Computed values

crystal; symmetry; system; functional; remark; isotropic hyperfine parameter A_iso of ¹⁴N [MHz]; nitrogen-14 anisotropic hyperfine parameter (A∥ − a)/2 [MHz]; e²Qq/h (¹⁴N) [MHz]; η_EFG; ∫(ρ↑ − ρ↓) dV over the atom's Voronoi cell [electrons]; spin-up minus spin-down s occupation in the atom's PAW sphere [electrons]
β-Si3N4; P63/m; B on Si's site next to P on Si's site, charge -1, spin 1/2, about C1 symmetry, nucleus: N with 1 P at 1.72 Å and 2 Si at 1.74 to 1.75 Å, 1.72 Å from the atom with the most spin; hybrid DFT (HSE06); this charge is never the stable one; 26.7; 3.14; -3.20; 0.54; 0.075; 0.009